PBEsol run on nickel cobalt sulfide (NiCoS2) [P-3m1, trigonal], (10-10) surface, slab thickness = 11.6 Å finished: mean density of states in a window of roughly ±0.2 eV centred on EF = 0.856 states/eV per atom
optB88-vdW run on TiMoN [I41md], (110) surface, 7.4 Å film finished: mean density of states in a window of roughly ±0.2 eV centred on EF = 0.893 states/eV per atom
PBEsol run on Ni (110) [Fm-3m, cubic], slab thickness = 3.7 Å finished: mean density of states in a window of roughly ±0.2 eV centred on EF = 1.999 states/eV per atom, spin polarization ratio near the Fermi energy = -83.39 %, largest single-site spin moment (m_max) = 0.834 Bohr magnetons
PBEsol run on Pd, film with its surfaces parallel to the (111) planes, about 11 Å thick, with gold in place of the outermost palladium finished: mean density of states in a window of roughly ±0.2 eV centred on EF = 1.228 states/eV per atom
PBE run on dhcp Al (10-10), slab thickness = 9.9 Å (remark: doubtful) finished: mean density of states in a window of roughly ±0.2 eV centred on EF = 0.517 states/eV per atom
LDA run on Hf3S2Se2Te2 [C2/m, monoclinic], 2D slab, 2-layer-thick film (remark: doubtful) finished: mean density of states in a window of roughly ±0.2 eV centred on EF = 0.154 states/eV per atom
PBE run on MoPt2 intermetallic, film with its surfaces parallel to the (001) planes, around 12 Å in thickness finished: mean density of states in a window of roughly ±0.2 eV centred on EF = 0.850 states/eV per atom
vdW-DF-cx run on platinum nickel silicide (PtNiSi2), film with its surfaces parallel to the (010) planes, about 11 Å thick, orientation given in the ordered crystal's axes, with germanium in place of the outermost silicon finished: mean density of states in a window of roughly ±0.2 eV centred on EF = 0.393 states/eV per atom
PBE+D3(BJ) run on Cu2Al3 intermetallic [C2/m, monoclinic], (010) surface, slab thickness = 13.1 Å finished: mean density of states in a window of roughly ±0.2 eV centred on EF = 0.339 states/eV per atom
PBE run on FeNi2Zn intermetallic [Pmmm, orthorhombic] finished: mean density of states in a window of roughly ±0.2 eV centred on EF = 0.626 states/eV per atom, spin polarization ratio near the Fermi energy = -49.56 %, largest single-site spin moment (m_max) = 2.675 Bohr magnetons
PBE run on cobalt nickel boride (CoNiB2) [Amm2, orthorhombic], (010) surface, slab thickness = 8.6 Å finished: mean density of states in a window of roughly ±0.2 eV centred on EF = 0.514 states/eV per atom
r2SCAN+rVV10 run on calcium nitride (Ca2N), film with its surfaces parallel to the (11-20) planes, around 9 Å in thickness finished: mean density of states in a window of roughly ±0.2 eV centred on EF = 0.301 states/eV per atom
PBE run on Ti3HfCN3 [R3m], (11-20) surface, 7.7 Å film finished: mean density of states in a window of roughly ±0.2 eV centred on EF = 0.397 states/eV per atom
PBE run on HfSn [R-3m], (11-20) surface, 8.0 Å film finished: mean density of states in a window of roughly ±0.2 eV centred on EF = 0.513 states/eV per atom
PW91 run on hafnium molybdenum nitride (HfMoN2) [P-6m2, hexagonal], (11-20) surface, slab thickness = 3.6 Å finished: mean density of states in a window of roughly ±0.2 eV centred on EF = 0.598 states/eV per atom
LDA run on Sc2Ni2Sn [P4/mbm] finished: mean density of states in a window of roughly ±0.2 eV centred on EF = 0.669 states/eV per atom